Computed values

## Mo(PO4)F (No. 12)
r²SCAN+U results
remark: Some of its fitted couplings may be false, so none of these values can be relied on
average spin moment per Mo atom including induced moments: 2 μ_B

## PdV2S4 (No. 2)
r2SCAN meta-GGA results
average spin moment per V atom including induced moments: 1.9 μ_B

## K2Fe(CO3)2 (C2/m)
r²SCAN+U results
average spin moment per Fe atom including induced moments: 4 μ_B

## mozartite CaMnSiO4(OH)
r²SCAN+U results
average spin moment per Mn atom including induced moments: 4 μ_B

## Na3LiRuO5 (No. 2)
r2SCAN meta-GGA results
average spin moment per Ru atom including induced moments: 2 μ_B

## Ca2VO3 (No. 71)
r2SCAN meta-GGA results
average spin moment per V atom including induced moments: 2.87 μ_B

## CaSc2VO6 (No. 1)
r²SCAN+U results
average spin moment per V atom including induced moments: 1 μ_B

## Ba2Cu(AsO4)2 (No. 12)
r²SCAN+U results
average spin moment per Cu atom including induced moments: 1 μ_B

## Fr2NbBr5Cl (No. 107)
r²SCAN+rVV10 results
average spin moment per Nb atom including induced moments: 1 μ_B

## ZnIrSbO6 (No. 102)
r2SCAN meta-GGA results
average spin moment per Ir atom including induced moments: 1.88 μ_B

## double perovskite Sr2GdSbO6
r2SCAN meta-GGA results
average spin moment per Gd atom including induced moments: 7 μ_B

## Sr2PdIrO6 (No. 12)
r2SCAN meta-GGA results
average spin moment per Ir atom including induced moments: 3 μ_B

## YCrSe3 (No. 62)
r2SCAN meta-GGA results
average spin moment per Cr atom including induced moments: 3 μ_B

## Hg3MnS4 (No. 31)
r²SCAN+rVV10 results
average spin moment per Mn atom including induced moments: 5 μ_B

## InVF6 (P-31c)
r²SCAN+U results
average spin moment per V atom including induced moments: 2 μ_B

## Y2Ru2Zn (No. 71)
r2SCAN meta-GGA results
average spin moment per Ru atom including induced moments: 0.28 μ_B